compound; symmetry; system; functional; result; observed
dibarium titanate; I4/mmm; -; r²SCAN; "mass density 5.99 g/cm^3; decomposition energy (negative if stable) 17 meV/atom; cohesive energy Ec 6.13 eV atom⁻¹"; Ba2TiO4 (P21/c): density 5.3 g/cm³ (pycnometric)
RbCuSe; P63/mmc; -; PBE; "mass density 4.67 g/cm^3; decomposition energy (negative if stable) -5 meV/atom; cohesive energy Ec 2.96 eV atom⁻¹"; -
La3Fe2Ti2O12; R3; -; r²SCAN; "mass density 5.63 g/cm^3; decomposition energy (negative if stable) 100 meV/atom; cohesive energy Ec 6.36 eV atom⁻¹"; -
Cs2TlYF6; Fm-3m; -; r²SCAN; "mass density 4.98 g/cm^3; cohesive energy Ec 4.63 eV atom⁻¹"; -
TiBe; Pm-3m; -; r²SCAN; "mass density 3.76 g/cm^3; decomposition energy (negative if stable) 29 meV/atom; total DOS at the Fermi energy 0.24 per eV per atom"; -
CaFeGe2O6; C2/c; -; r2SCAN+U; "mass density 4.60 g/cm^3; decomposition energy (negative if stable) 0 meV/atom"; -
PdHfSe2; P-3m1; -; r2SCAN+rVV10; "mass density 9.45 g/cm^3; cohesive energy Ec 5.12 eV atom⁻¹; total DOS at the Fermi energy 0.165 per eV per atom"; -
CaCdMn2O6; Pmn21; -; r²SCAN; "mass density 5.82 g/cm^3; decomposition energy (negative if stable) 52 meV/atom; cohesive energy Ec 4.82 eV atom⁻¹"; -
BaCr2O4; Fd-3m; -; PBE; "mass density 5.36 g/cm^3; cohesive energy Ec 5.27 eV atom⁻¹"; BaCr2O4 (orthorhombic): density 4.9 g/cm³
thorium hexaboride; Pm-3m; -; PBE; "mass density 7.11 g/cm^3; decomposition energy (negative if stable) -26 meV/atom; cohesive energy Ec 6.74 eV atom⁻¹; total DOS at the Fermi energy 0.21 per eV per atom"; density 6.99 g/cm³ (298 K), cohesive energy 6.26 eV per atom (cubic, atomization energy from thermochemical data at 298 K)
caesium trifluoride; R-3m; -; r2SCAN+rVV10; "mass density 4.26 g/cm^3; decomposition energy (negative if stable) -37 meV/atom; cohesive energy Ec 2.50 eV atom⁻¹"; -
Cu2F5; C2/c; -; r2SCAN+rVV10; "mass density 4.86 g/cm^3; cohesive energy Ec 3.57 eV atom⁻¹"; -
K2BaOsO6; R-3; -; r²SCAN; "mass density 4.97 g/cm^3; cohesive energy Ec 4.67 eV atom⁻¹"; -
Rb2BaCl4; I4/mmm; -; r2SCAN+rVV10; "mass density 2.58 g/cm^3; decomposition energy (negative if stable) 170 meV/atom; cohesive energy Ec 3.74 eV atom⁻¹"; -
NbFeB; P-62m; -; r²SCAN; "mass density 7.94 g/cm^3; decomposition energy (negative if stable) 62 meV/atom; cohesive energy Ec 6.27 eV atom⁻¹; total DOS at the Fermi energy 0.40 per eV per atom"; -
Li2MnTiO4; I-4m2; -; r2SCAN+U; "mass density 3.91 g/cm^3; decomposition energy (negative if stable) 57 meV/atom"; -
InGe3Te; P-3m1; -; r2SCAN+rVV10; "mass density 5.54 g/cm^3; decomposition energy (negative if stable) 34 meV/atom; cohesive energy Ec 3.61 eV atom⁻¹"; -
NiCuZn2; Fm-3m; -; r²SCAN; "mass density 8.76 g/cm^3; decomposition energy (negative if stable) 13 meV/atom; cohesive energy Ec 3.04 eV atom⁻¹; total DOS at the Fermi energy 0.37 per eV per atom"; -
LaNi8; R3m; -; r²SCAN; "mass density 8.43 g/cm^3; decomposition energy (negative if stable) 82 meV/atom; cohesive energy Ec 4.65 eV atom⁻¹; total DOS at the Fermi energy 0.92 per eV per atom"; -
MgCoBeH5; P4/nmm; no spin; r²SCAN; "mass density 3.03 g/cm^3; cohesive energy Ec 2.82 eV atom⁻¹"; -
trirutile magnesium bismuthate; -; -; r²SCAN; "mass density 7.81 g/cm^3; decomposition energy (negative if stable) 14 meV/atom; cohesive energy Ec 3.98 eV atom⁻¹"; -
KFePdF6; Pnma; -; r2SCAN+U; "mass density 3.85 g/cm^3; decomposition energy (negative if stable) 22 meV/atom"; -
NaLaVO4; P4/nmm; -; r2SCAN+U; "mass density 5.13 g/cm^3; decomposition energy (negative if stable) 34 meV/atom"; -
CaPbSiO5; P-1; -; r²SCAN; "mass density 5.64 g/cm^3; decomposition energy (negative if stable) 19 meV/atom; cohesive energy Ec 5.36 eV atom⁻¹"; -